Simulation summary

- otherwise bare anatase TiO2(001) slab carrying 10.9 adsorbed HCl per nm², removal of one surface atom as TiCl4(g), 1.28 nm² cell: HSE06//r²SCAN+rVV10 (remark: not checked against measurements; a rebuilt layer, which a real surface needn't reach; an upper bound; the starting surface has a lower form) removal energy (at the easiest site found, with any ligands taken from the surface) 0.28 eV
- the aqueous cleavage of the Sn-O bond of Sn(OH)F2-OSn(OH)3 (a cluster model of SnO2) by HF2⁻, 3 further explicit waters, etchant at 1 mol/L, a path on which the metal first binds the new group: LC-ωPBE-D3(BJ)/SMD//B3LYP-D4 (remark: this method missed its lab check; includes the metal's uptake of water; the metal may hold too few waters; forms with a further bridge, which can be much lower, were left out) Gibbs energy of the reactant complex relative to the separated reactants (25 °C) -135.7 kJ/mol, Gibbs energy of the first transition state relative to the separated reactants (Sn-F forms and H transfer, 25 °C) -101.8 kJ/mol, Gibbs energy of the first intermediate relative to the separated reactants (with the bond whole and a new group other than water on the metal, 25 °C) -172.2 kJ/mol, Gibbs energy of the second transition state relative to the separated reactants (Sn-F forms, Sn-O breaks and H transfer, 25 °C) -100.0 kJ/mol, Gibbs energy of the second intermediate relative to the separated reactants (with the bond whole and a new group other than water on the metal, 25 °C) -189.6 kJ/mol, Gibbs energy of the third transition state relative to the separated reactants (Sn-O forms and Sn-O breaks, 25 °C) -104.3 kJ/mol